Calculated properties

r²SCAN gives pyrochlore Nd₂Ir₂O₇ a stabilisation energy of non-collinear magnetic order with respect to the lowest-energy collinear order of 0.0 meV per magnetic atom, a noncollinear stabilization energy with the crystal structure held fixed of 0.0 meV per magnetic atom, a stabilisation energy of non-coplanar magnetic order with respect to the lowest-energy planar or collinear order of 0.0 meV per magnetic atom, an energy gain ΔE of the lowest spin order identified, collinear or noncollinear, vs. the candidate's own order of 0.0 meV per magnetic atom and an E_FM − E_min (minimum over collinear and non-collinear orders) of 0.0 meV per magnetic atom.